Computed values

Crystal; Space group; Case; Theory; Remark; Result
normal spinel Mg2TiO4; Fd-3m; Mg interstitial (Mg_i); r2SCAN with HSE06 band edges; further charges may be stable; "unpaired electrons (charge +2) 0.00; unpaired electrons (charge +1) 1; unpaired electrons (charge 0) 2"
MgCd2ZnO4; Imma; vacant Mg site (VMg); r2SCAN with HSE06 band edges; -; "unpaired electrons (charge -1) 1; unpaired electrons (charge -2) 0.00"
Bi6ZnO7(PO4)2; C2; substitutional Al on the Zn site (AlZn); r2SCAN with HSE06 band edges; -; "unpaired electrons (charge +1) 0.00; unpaired electrons (charge 0) 1; unpaired electrons (charge -1) 0.00"
Al2SiTe; I-42d; Mg on Al's site; r2SCAN+rVV10 with HSE06 band edges; further charges may be stable; "unpaired electrons (charge 0) 1; unpaired electrons (charge -1) 0.00"